Task: estimate the GGA-PBEsol result for Hf2N (space group I41/amd) (on the lattice of Ti2N).
Answer: lowest optical phonon at the zone centre (negative if imaginary) 151.2 cm⁻¹

Task: estimate the PET-OMat-S (machine-learned potential) result for CaZr2Ni2 (space group I4/mmm) (at the lattice parameters of CaZr2Ir2).
Answer: lowest optical phonon at the zone centre (negative if imaginary) 106.6 cm⁻¹

Task: estimate the r²SCAN result for MnAlF5 (space group Immm).
Answer: lowest optical phonon at the zone centre (negative if imaginary) 26.25 cm⁻¹

Task: estimate the GGA-PBEsol result for Na2Fe2OTe2 (space group I4/mmm) (at the lattice parameters of Na2Fe2OSe2).
Answer: lowest optical phonon at the zone centre (negative if imaginary) 73.47 cm⁻¹

Q: What does HSE06+D3(BJ) give for skippenite (Bi2Se2Te) (space group R-3m) ((0001) biaxial strain, ε_∥ = +1.5%, ε_⊥ = 0)?
A: The lowest optical phonon at the zone centre (negative if imaginary) is 44.27 cm⁻¹.

Task: estimate the GGA-PBEsol result for wolframite-type GaTaO4 (space group P2/c) (+2.4% biaxial strain in the (001) plane).
Answer: lowest optical phonon at the zone centre (negative if imaginary) 106.6 cm⁻¹

Q: What does r²SCAN give for Co2FeAl (space group Fm-3m)?
A: The lowest optical phonon at the zone centre (negative if imaginary) is 255.4 cm⁻¹.

Task: estimate the PET-MAD-S 1.6 (machine-learned potential) result for Al2GeS (space group I-42d).
Answer: lowest optical phonon at the zone centre (negative if imaginary) 93.62 cm⁻¹

Task: estimate the r²SCAN result for K2TlCl3 (space group Immm).
Answer: lowest optical phonon at the zone centre (negative if imaginary) 45.73 cm⁻¹, mean electronic relative permittivity 2.804 and long-wavelength refractive index (mean over directions) 1.674

Task: estimate the r²SCAN result for NiCuSn4 (space group P4/mmm) (+2.4% [110]/[001] shear strain).
Answer: lowest optical phonon at the zone centre (negative if imaginary) 63.57 cm⁻¹

Task: estimate the PET-MAD-S 1.6 (machine-learned potential) result for Pd7In (space group I4/mmm) (uniaxial [100] strain of +1%).
Answer: lowest optical phonon at the zone centre (negative if imaginary) 91.78 cm⁻¹

Task: estimate the GGA-PBEsol result for Pd2Ga3 (space group P-3m1) (on the lattice of Pd2Al3).
Answer: lowest optical phonon at the zone centre (negative if imaginary) 102.0 cm⁻¹

Task: estimate the r²SCAN result for AgCuZnSiTe4 (space group I-4).
Answer: lowest optical phonon at the zone centre (negative if imaginary) 43.93 cm⁻¹, mean lattice thermal conductivity at 300 K 2.929 W/(m K), lattice thermal conductivity across the c axis at 300 K 3.126 W/(m K), lattice thermal conductivity along the c axis at 300 K 2.536 W/(m K) and mean lattice thermal conductivity at 300 K with a single isotope of each element 2.973 W/(m K)

Task: estimate the GGA-PBEsol result for Ge5C3 (space group Cm) (+2% biaxial strain in the (001) plane).
Answer: lowest optical phonon at the zone centre (negative if imaginary) 75.47 cm⁻¹

Q: What does HSE give for Ti2Pb (space group P63/mmc)?
A: The lowest optical phonon at the zone centre (negative if imaginary) is 62.78 cm⁻¹.

Task: estimate the r²SCAN result for Mn2Ge3S2Se3 (space group R3m) (under 0.5 GPa).
Answer: lowest optical phonon at the zone centre (negative if imaginary) -73.48 cm⁻¹

Task: estimate the GGA-PBEsol result for SrCa2As2 (space group P-3m1) (-2.4% biaxial strain in the (0001) plane).
Answer: lowest optical phonon at the zone centre (negative if imaginary) 96.50 cm⁻¹, mean electronic relative permittivity 7.418, long-wavelength refractive index (mean over directions) 2.724 and birefringence (extraordinary less ordinary index) 0.085

Q: What does HSE give for CaLaPdZn2 (space group Imm2) (+1.2% biaxial strain in the (100) plane)?
A: The lowest optical phonon at the zone centre (negative if imaginary) is 71.54 cm⁻¹.

Q: What does r²SCAN+D3(BJ) give for ZnAl2SnN4 (space group I-4)?
A: The lowest optical phonon at the zone centre (negative if imaginary) is 174.2 cm⁻¹, the mean electronic relative permittivity is 5.254, the long-wavelength refractive index (mean over directions) is 2.292 and the birefringence (extraordinary less ordinary index) is -0.016.

Task: estimate the PET-OMat-S (machine-learned potential) result for delafossite CuAlO2 (space group R-3m).
Answer: lowest optical phonon at the zone centre (negative if imaginary) 145.6 cm⁻¹, mean lattice thermal conductivity at 300 K 48.51 W/(m K), lattice thermal conductivity across the c axis at 300 K 42.44 W/(m K), lattice thermal conductivity along the c axis at 300 K 60.64 W/(m K) and mean lattice thermal conductivity at 300 K with a single isotope of each element 49.12 W/(m K)
Experimentally, CuAlO2 (R-3m) has a thermal conductivity of 3.5 W/(m K) (delafossite, 298 K, bulk material) and a thermal conductivity of 3.5 W/(m K) (delafossite, 298 K).

Q: What does GGA-PBEsol give for Na2ThP2 (space group P-3m1)?
A: The lowest optical phonon at the zone centre (negative if imaginary) is 123.7 cm⁻¹, the mean electronic relative permittivity is 9.805 and the long-wavelength refractive index (mean over directions) is 3.131.

Task: estimate the GFN1-xTB (tight binding) result for HfIn3N4 (space group Pm-3m) (+1.6% biaxial strain in the (110) plane).
Answer: lowest optical phonon at the zone centre (negative if imaginary) -197.2 cm⁻¹

Q: What does MACE-MPA-0 (machine-learned potential) give for V2TiSiC4 (space group P3m1) (uniaxial [0001] strain of +0.75%)?
A: The lowest optical phonon at the zone centre (negative if imaginary) is 93.84 cm⁻¹.

Task: estimate the GGA-PBEsol result for Mg4Pt2GaGe (space group P-6m2).
Answer: lowest optical phonon at the zone centre (negative if imaginary) 66.83 cm⁻¹, resistivity from phonons at 300 K (in the basal plane) 6.661 μΩ cm, resistivity from phonons at 300 K (along c) 172.6 μΩ cm, electron-phonon coupling constant λ 0.207 and electrons' mean free path at 300 K 22.57 nm

Q: What does GGA-PBEsol give for Hf3TiIr4 (space group Imm2) ((100) biaxial strain, ε_∥ = -1.5%, ε_⊥ = 0)?
A: The lowest optical phonon at the zone centre (negative if imaginary) is 73.96 cm⁻¹.

Task: estimate the DFT-LDA result for Li2Sr2PAs (space group P-6m2).
Answer: lowest optical phonon at the zone centre (negative if imaginary) 95.47 cm⁻¹

Q: What does rVV10 give for α-GeSe (space group Pnma) ((001) biaxial strain, ε_∥ = -1.5%, ε_⊥ = 0)?
A: The lowest optical phonon at the zone centre (negative if imaginary) is 28.32 cm⁻¹.

Task: estimate the SevenNet-0 (machine-learned potential) result for Ga5PAsSb3 (space group R3m).
Answer: lowest optical phonon at the zone centre (negative if imaginary) 28.67 cm⁻¹

Q: What does GGA-PBEsol give for ScTa5 (space group Cmmm)?
A: The lowest optical phonon at the zone centre (negative if imaginary) is 72.03 cm⁻¹.

Q: What does HSE12 give for delta′-NbN (space group P63/mmc)?
A: The lowest optical phonon at the zone centre (negative if imaginary) is 183.0 cm⁻¹.

Task: estimate the GGA-PBEsol result for Pt2AgCu (space group P4mm).
Answer: lowest optical phonon at the zone centre (negative if imaginary) 86.14 cm⁻¹, resistivity from phonons at 300 K (in the basal plane) 7.549 μΩ cm, resistivity from phonons at 300 K (along c) 12.29 μΩ cm, electron-phonon coupling constant λ 0.299 and electrons' mean free path at 300 K 12.10 nm

Q: What does GGA-PBEsol give for FrGaO2 (space group I-42d) ((001) biaxial strain, ε_∥ = -3.6%, ε_⊥ = 0)?
A: The lowest optical phonon at the zone centre (negative if imaginary) is 43.86 cm⁻¹, the mean electronic relative permittivity is 3.971, the long-wavelength refractive index (mean over directions) is 1.993 and the birefringence (extraordinary less ordinary index) is -0.021.